DFT results

- monoclinic PbSnTe$_2$ [#10]: DFT (r2SCAN) E − E(C2/m ordering) 2.744 meV/atom
- monoclinic SnGeSe$_2$ [#5]: DFT (PBEsol) E − E(C2/m ordering) 1.415 meV/atom
- trigonal BaY$_2$Se$_3$ [#164], P$\bar{3}$m1-type ordering: DFT (r2SCAN) (remark: doubtful) E − E(C2/m ordering) 20.00 meV/atom
- monoclinic HfTiSe$_4$ [#15]: PET-OMat-S (machine-learned potential) (remark: doubtful: it includes the strain energy of another functional's geometry) E − E(C2/m ordering) -0.066 meV/atom
- rhombohedral SnGe$_3$P$_4$ [#166]: rev-vdW-DF2 E − E(C2/m ordering) 5.254 meV/atom
- WSeTe [P1]: rev-vdW-DF2 (remark: doubtful: two programs disagree under rev-vdW-DF2) E − E(C2/m ordering) 45.13 meV/atom
- triclinic Y$_2$SnTe$_4$ [#1], P1-type ordering: WC (remark: doubtful: it includes the strain energy of another functional's geometry) E − E(C2/m ordering) 1.547 meV/atom
- triclinic gallium niobate [#1], ordered P1 structure with 65% unlike-atom pairs: LC-ωPBE (remark: doubtful: it includes the strain energy of another functional's geometry) E − E(C2/m ordering) 55.76 meV/atom
- triclinic WOBr$_2$I$_2$ [#1]: DFT-LDA (remark: doubtful: it includes the strain energy of another functional's geometry) E − E(C2/m ordering) 7.309 meV/atom
- monoclinic Li$_2$TaO$_3$ [#12], Immm-type ordering: RPA@r²SCAN E − E(C2/m ordering) 15.71 meV/atom
- triclinic PtNb$_2$S$_6$ [#2], P$\bar{1}$-type ordering: PET-OMAD-S (machine-learned potential) (remark: doubtful: it includes the strain energy of another functional's geometry) E − E(C2/m ordering) -8.336 meV/atom
- triclinic Hf$_3$PtSe$_8$ [#1], Cm-type ordering: r²SCAN+D3(BJ) (remark: doubtful: it includes the strain energy of another functional's geometry) E − E(C2/m ordering) -0.066 meV/atom
- Zr2VCo2Cu [P-1]: hybrid DFT (HSE06) (remark: doubtful: it includes the strain energy of another functional's geometry) E − E(C2/m ordering) -0.335 meV/atom
- SnTeS4 [P1]: HSE06+D3 E − E(C2/m ordering) -13.77 meV/atom
- triclinic Mg$_2$ZnCdO$_4$ [#1], Cm-type ordering: DFT (PBEsol) E − E(C2/m ordering) 0.222 meV/atom
- triclinic VCrB$_2$ [#2]: DFT-LDA (remark: doubtful: it includes the strain energy of another functional's geometry) E − E(C2/m ordering) -5.935 meV/atom
- triclinic KAgHgS$_2$ [#1]: DFT (r2SCAN) (remark: doubtful: it includes the strain energy of another functional's geometry) E − E(C2/m ordering) 5.908 meV/atom
- orthorhombic Sr$_2$ZrPbO$_6$ [#53]: TPSS (remark: doubtful: it includes the strain energy of another functional's geometry) E − E(C2/m ordering) 3.393 meV/atom
- Y2Ag2MgGa2 [P1], Cm order: PET-OMat-S (machine-learned potential) E − E(C2/m ordering) 43.09 meV/atom
- Ba2OHI [P-1], P-1 order with 57% unlike pairs: r²SCAN50 (remark: doubtful: it includes the strain energy of another functional's geometry) E − E(C2/m ordering) -1.010 meV/atom